First-principles data

formula & symmetry & case & method & remark & result \\
\hline
cubic nickel monoaluminide & Pm-3m & interstitial I atom ($\mathrm{I_{i}}$), most stable site, I taken from HI with release of H2 & r2SCAN+rVV10 on rescaled r2SCAN geometries & not checked against measurements; the lowest interstitial has a host atom off its site, which may take a high barrier to reach; the small cell strains the interstitial, raising its energy & solution energy without ZPE correction 9.89 eV; ZPE-corrected solution energy (ZPE from r2SCAN) 9.90 eV \\
hexagonal Ta$_{5}$N$_{6}$ & P6$_{3}$/mcm & Nb-for-Ta substitution ($\mathrm{Nb_{Ta}}$), the lowest of the inequivalent sites & optB86b-vdW on r2SCAN geometries & not checked against measurements & solution energy of Nb relative to bulk Nb and bulk Ta -0.07 eV \\